Computed values

With RPBE, we obtain for NbN (niobium nitride) in Fm3̄m (shear plane (111), shear direction [1̄1̄2], remaining stresses zero) (remark: the same calculation in r2SCAN missed its lab check; in r2SCAN the structure is unstable, or nearly so, even before it's strained; earlier instabilities weren't tested) a theoretical strength in shear τth (first local maximum of the Cauchy stress) of 21.4 GPa.
Calculations on a Ga atom (bonded to 5 O; 3.75 Å from the defect) at interstitial H (charge +1; as a hydroxyl; nearest metals Ga at 2.3 Å, Zn at 2.3 Å, Ga at 2.4 Å, Ga at 2.5 Å and In at 2.8 Å) in a-In–Ga–Zn–O with cation ratio In:Ga:Zn = 1:4:1 with r²SCAN (remark: such values missed their lab check; a learned potential made the glass) yield a ⁷¹Ga quadrupolar coupling constant C_Q of 13.2 MHz and an electric field gradient asymmetry parameter of 0.89.
With r²SCAN+rVV10, we obtain for the reaction HBr(g) → Br(surface) + 1/2 H2(g) on initially bare Rh(111), after adsorbing 5.4 Br per nm² (0.75 nm² cell) (remark: this method missed its lab check; r2SCAN+rVV10's magnetism here may be an artefact) an average ΔE of reaction over the coverage range from zero to the present coverage of -1.85 eV.
With PBEsol on HSE06 geometries, we obtain for an O vacancy (charge +2; 5.4 Å into the amorphous SiO2 from the interface; nearest its centre are Si at 2.0 Å, O at 2.0 Å and O at 2.4 Å) in a stack of SiO₂/4H-SiC(11̄00) (remark: atoms' shifts narrowly missed their lab check; one small model of the interface) an initial-state shift in the 2p binding energy of one silicon atom caused by the defect centered 2.0 Å away of 2.65 eV, an initial-state shift in the 1s binding energy of one oxygen atom caused by the defect centered 2.0 Å away of 2.71 eV, an initial-state shift in the 1s binding energy of one oxygen atom caused by the defect centered 2.4 Å away of 2.00 eV, an initial-state shift in the 2p binding energy of one silicon atom caused by the defect centered 2.6 Å away of 2.31 eV, an initial-state contribution to the defect-induced O 1s binding-energy shift ΔEB of an individual atom 2.7 Å from the defect center (algebraically 3rd highest of 3 distinct shifts at that distance) of 1.26 eV and a defect-induced O 1s core-level binding energy shift (initial-state approximation, single atom at 2.7 Å from the defect centre, 2nd highest in value of 3 groups there) of 1.93 eV.
With PBEsol at r²SCAN's lattice, we obtain for the C–Te complex (C_As–Te_As) in zincblende GaAs (q = 0, point group Cs) a mean bond length d_C–Ga from the defect C to its 4 nearest Ga atoms (64-atom host supercell, 1×1×1 k-mesh) of 2.039 angstrom.
With r²SCAN, we obtain for a single interstitial Ni atom in a-WO₃ (charge state +3, averaged over the lowest-energy site in each cell) (remark: a learned potential made the glass; charge or spin leaves the guest in some cells) a Bader partial charge of nickel of 1.50 e and a total spin moment M_tot of 3 μB.
Calculations on the reaction Cu(Me-amd)* → Cu* + Me-amd* on Al-terminated θ-CuAl2(001) precovered with 21.9 Cu per nm² (1.46 nm² cell, Me-amd: N,N'-dimethylacetamidinate) with harmonic transition-state theory on optB88-vdW//rev-vdW-DF2 (remark: the same calculation in rev-vdW-DF2 missed its lab check on clean surfaces' barriers; the surface itself rearranges; the layer rearranges into a lower form than its reference; an adsorbed state may be short-lived; the layer has a lower arrangement that the search missed; the barrier may be too high, as the path starts above the reactants' lowest state; counts from the reactant's rearranged layer; the top may be too high, as its layer is in a higher form than the reactant's; the layer is metastable; may be too fast, as any rise to the separated fragments isn't counted) yield a lg(k_fwd/s⁻¹) at 200 °C of 4.5, a lg(k_fwd/s⁻¹) at 300 °C of 6.0 and a lg(k_fwd/s⁻¹) at 400 °C of 7.0.
With ωB97M(2) with measured sublimation enthalpies, we obtain for the reaction Co(EtCp)2(g) + 5 CH3CH2OH(g) → Co(s) + 5 CH3CHO(g) + 7 C2H4(g) (remark: the same calculation in ωB97M-V missed its lab check) a 298 K reaction enthalpy of 7.07 eV.